Simulation summary

At the r2SCAN level, NaCd2F5 (Cmcm) shows a first-neighbor distance r(Cd–F) of 2.17 Å and a first-neighbor distance r(Na–F) of 2.20 Å.
According to r2SCAN+SOC, KPdAsS4 (I4/mcm) has an energy separation of the spin-split valence bands of 0.00 meV, a linear spin-splitting coefficient for holes of 0.00 eV Å, a conduction-electron spin splitting of 0.00 meV and a spin-splitting coefficient α for conduction electrons of 0.00 eV Å.
At the r2SCAN level, Rh4Zn3Ge (#123) shows a ρλ product along the least favorable axis of 13.1 ×10⁻¹⁶ Ω m².
According to r2SCAN, Sc6Zn2ON (Fm-3m) (remark: metallic, and in good metals electrons carry most of the heat) has a Pugh's ratio B/G of 1.25, a compressional wave velocity of 7.29 km s⁻¹, a transverse sound velocity of 4.54 km s⁻¹, a Debye velocity of 5.00 km s⁻¹, a Debye characteristic temperature of 583 K and a minimal lattice thermal conductivity (k_min) of 1.4 W/m·K.
According to r2SCAN+rVV10, K2BeTe2 (Ibam) has an elastic stiffness C44 of 4.8 GPa, an elastic stiffness C55 of 11.2 GPa and an elastic stiffness C66 of 8.0 GPa.
At the r2SCAN level, Ba5SrIn3 (#193) shows an average volume per atom of 42 Å3/atom.
At the r2SCAN level, LaTaO3(TeO3) (P-1) shows a calculated band gap of 3.9 eV.
At the r2SCAN level, NbMo6Cr (#38) shows a Nb 4d PDOS per atom integrated over occupied states of 4.2, a Nb 4d-band center vs. E_F (occupied states) of -2.61 eV, a Mo 4d PDOS per atom integrated over occupied states of 5.2, a Mo 4d-band center vs. E_F (occupied states) of -2.77 eV, a Cr 3d PDOS per atom integrated over occupied states of 5.0 and a Cr 3d-band center vs. E_F (occupied states) of -2.02 eV.
According to r2SCAN, Dy2O2Te (I4/mmm) has a m*_DOS (electrons) of 4.0 mₑ, a N_c at 300 K of 2e+20 cm⁻³, an energy separation to the next conduction band of 1.45 eV, an effective mass of a hole (m*_h) of 0.46 mₑ, a density-of-states mass m_d* for holes of 2.8 mₑ and an effective valence band density of states (300 K) of 1.2e+20 cm⁻³.
At the r2SCAN level, Ca2AgAl4Si3 (#115) shows an electronic DOS at the Fermi energy of 0.42 per eV per atom.
At the r2SCAN level, CsAg7S4 (#85) shows a formation energy from the elements of -0.3 eV atom⁻¹.
According to r2SCAN+rVV10, BaCdBi2 (#139) has a 400–700 nm absorption cross section per volume of a sphere in water in the small-particle limit of 10 μm²/μm³ and a 700–1350 nm absorption cross section per volume of a sphere in water in the small-particle limit of 9.9 μm²/μm³.